First-principles data

## porous organosilicate glass (SiCOH) with two methyl groups to three Si (modelled as Si27C18O45H54), reaction Si-CH3 + CH3OH → Si-OCH3 + CH4 of one molecule with one Si-CH3 bond, at one 1.84 Å bond picked as typical, with the attacked Si bonded to 3 O and 1 C, and the leaving C to 3 H and 1 Si at angles of 111°, 111° and 111° to the bond, at the transition state
r2SCAN+rVV10 results
remark: the glass is a bond-switching model
wavenumber of the imaginary mode with the remaining glass immobilised: 1098 cm⁻¹
leaving-group distance d(Si–C_lg) at the attacked Si: 2.21 Å
internuclear distance r between the attacked silicon and the oxygen of the attacking molecule: 1.84 Å
d(O_molecule–H_transferred): 1.22 Å
C(leaving)–H(transferred) distance: 1.36 Å

## (Y, W):Hf0.5Zr0.5O2, antipolar orthorhombic Pbca, Y/(all cations) = 6.25%, W/(all cations) = 3.12%, fully relaxed, single Zr15Hf14Y2WO64 SQS
HSE06 on r2SCAN+rVV10 geometries results
remark: not checked against measurements
E − E_Pca2_1: -9.4 meV per formula unit

## TiAl3 (titanium trialuminide) (I4/mmm), vanadium diffusion via vacancies, from substitutional V on the Al sublattice plus an Al vacancy, the most stable pair having V on an Ti site
PBEsol on r2SCAN geometries results
remark: not checked against measurements; a lower, disordered structure isn't counted; an upper bound; activation energies built on it missed their lab check
barrier to migration parallel to the (001) plane: 1.20 eV
upper bound on the migration barrier for three-dimensional diffusion: 1.52 eV
peak energy of the highest impurity–vacancy exchange step, measured from the most strongly bound impurity–vacancy pair: 0.88 eV

## clean Si0.75Ge0.25(001)-(2×1) surface, band of the antisymmetric As-H stretch of AsH2 bonded to Si (one mode per cell) at the reacting site after the step AsH3(g) → AsH2* + H* (at the two atoms of one dimer (bare Si and bare Si)), A_cell = 2.4 nm²
r2SCAN+rVV10 results
remark: not checked against measurements; the product may have lower forms
infrared band strength per cell for out-of-plane polarisation: 3.3 km/mol

## wurtzite aluminum nitride, Ir on the Al site (Ir_{Al}), N↑ − N↓ equivalent to 2 μB at q = -2 and 1 μB at q = -3, higher-lying local minimum at q = -3
DFT (r2SCAN) results
remark: this method missed its lab check
transition level ε(2−/3−) measured from the VBM: 4.55 eV
transition level ε(2−/3−) measured down from the CBM: 0.36 eV

## one gallium atom incorporated on the titanium sublattice of TiSi at 0.4 Å below the Si/Ti-terminated (210) face, b < c < a setting
rev-vdW-DF2 results
remark: this method missed its lab check on pure metals
substitution energy of Ga for Ti (Ga referenced to gas-phase GaH3 minus 3/2 H2, Ti to solid Ti): 0.01 eV
segregation energy E_seg with respect to the same type of site at a depth of 5.1 Å (negative if this site is favoured): -2.04 eV

## zinc-blende gallium arsenide, As-Sn pair (As_{Ga}–Sn_{Ga}), charge 0, spin 1/2, about Cs symmetry, nucleus: As with 3 Ga at 2.43 to 2.45 Å and 1 As at 2.51 Å, 2.51 Å from the atom with the most spin, mean of 2 alike
hybrid DFT (HSE06) results
remark: the isotropic part lacks core polarization; in a test radical the isotropic part was over 25% off the all-electron value
⁷⁵As A-tensor principal value closest to zero: 78.7 MHz
principal HFCC A(⁷⁵As), intermediate in magnitude: 78.8 MHz
largest-magnitude principal value of the ⁷⁵As hyperfine tensor: 175 MHz

## loss of one H atom from adsorbed HCOOH to the Mo(110) surface, leaving COOH* and H*, at a N(CH3)2 precoverage of 2.7 per nm², lateral cell area: 1.12 nm²
harmonic transition-state theory on r2SCAN+rVV10//rev-vdW-DF2 results
remark: the same calculation in rev-vdW-DF2 missed its lab check on clean surfaces' barriers
200 °C forward rate constant, log10(k/s⁻¹): 11.4
300 °C forward rate constant, log10(k/s⁻¹): 11.7
400 °C forward rate constant, log10(k/s⁻¹): 12.0
log10 of the reverse rate coefficient in s⁻¹ per surface site at 300 °C, for unit coverages of the reacting species: 3.6

## rutile TiO2 with 2 Y for Ti and 1 O vacancy in 8 formula units, lowest arrangement found, (110) film clamped to the lattice of RuO2, space group Cm
DFT (LDA) results
remark: not checked against measurements; the rutile cell may be better seen as another phase, as it has trigonal-prismatic sites; the rutile cell is partly reconstructed; for one orientation of the dopants
strain energy relative to the unstrained cell: 54.6 meV per formula unit
average in-plane stress (tensile positive): -3.1 GPa

## clean 2×1 Si(001) with all top-layer sites occupied by germanium, neutral S atom on Si's site, lateral cell area of 2.36 nm²
rev-vdW-DF2//r2SCAN+rVV10 results
remark: r2SCAN+rVV10 missed its lab check; includes a rearrangement of the surface; may include the trapping of the dopant's carrier
segregation energy to the 4th atomic layer from the 9th, under a dimer row (negative = energetically favored): -1.19 eV

## amorphous Al2O3 on amorphous SiO2, O atom (bonded to 1 H at 1.05 Å and 2 Al at 1.77 to 1.81 Å; bonded to the added H; 0.6 Å into the amorphous Al2O3 from the interface) at an O vacancy with added H (charge +3; 0.6 Å into the amorphous Al2O3 from the interface) in a stack
r2SCAN ΔSCF on HSE06 geometries results
remark: atoms' shifts narrowly missed their lab check; one small model of the interface; includes a wider rearrangement of the stack; atoms move off their sites; the passivant doesn't stay bonded at the defect
ΔEB(O 1s) relative to the same atom in the defect-free system: 4.30 eV

## reaction Hf(N(CH3)2)3N* + H* → Hf(N(CH3)2)2N* + HN(CH3)2* on Hf/N-terminated HfN(100)
optB88-vdW//rev-vdW-DF2 results
remark: this method puts whole depositions too far uphill
energy change of the surface reaction, each species adsorbed on its own: 0.79 eV

## Cl-for-Ni substitution at the coincidence-site-lattice interface of NiSi2(111) and 3C-SiC(111), both Si-terminated, 1 solute per 1.13 nm², 9:13 surface unit cell match, twist angle 13.9°, SiC strain 2.9% and 2.9%
DFT (r2SCAN) results
remark: this method missed its lab check; an idealized interface, with no sites tried inside the SiC; the conductor would break within itself first; includes a transfer of charge that parted faces wouldn't have
free-surface minus interface segregation energy per solute atom (Rice-Wang, negative = embrittling), with the solute on the SiC fracture surface: -3.95 eV
change in ideal work of separation per unit area on solute segregation, solute remaining on the SiC surface: -0.56 J m-2

## α-cristobalite SiO2(101) with 4.9 single silanols per nm², band of the symmetric Ge-O stretch of OH bonded to Ge (one mode per cell) at the reacting site before the step Ge-O-H* + HfCl4 → Ge-O-HfCl3* + HCl (earlier: GeCl4 binds at O-H and loses Cl as HCl, then H2O replaces the grafted group's Cl with OH, releasing HCl (three times)), 1.6 nm² cell
DFT-PBEsol results
d_avg of the bonds involved in the stretching mode: 1.773 Å

## β-Si3N4(0001) with 6.0 NH2 and 6.0 NH per nm², reaction N-H* + SiH2(NMe2)2 → N-SiH2(NMe2)* + HNMe2 (first ligand exchange), 1.50 nm² cell
HSE06-D3(BJ)//r2SCAN+rVV10 with a ωB97M-V cluster correction results
remark: not checked against measurements
adsorption energy E_ads of the reactant (negative = exothermic): -0.59 eV
final-state energy with the by-product desorbed, referenced to the isolated reactants: -0.45 eV
energy of the adsorbed products relative to the separated reactants, prior to desorption: -0.71 eV
energy of desorption of the volatile reaction product: 0.25 eV

## Ir(111) surface with a 1/4 ML (2×2) oxygen overlayer in fcc hollow sites, surface Ir atom (bonded to O and 9 Ir, and to O of the adsorbate; 1.1 Å below the adsorbate-free surface's top heavy atom; one of 2 alike) beside intact adsorbed HCHO, coverage = 0.98/nm2
r2SCAN ΔSCF on r2SCAN+rVV10 geometries results
remark: at best metastable, as a reacted form is lower
Ir 4f7/2 core-level binding energy relative to EF (calibrated against one experimental peak): 61.05 eV
binding energy offset of the iridium 4f7/2 photoemission peak from the substrate's own peak: 0.24 eV
initial-state contribution to the Ir 4f7/2 core-level shift relative to the substrate peak: 0.16 eV
final-state contribution to the Ir 4f7/2 core-level shift relative to the substrate peak: 0.08 eV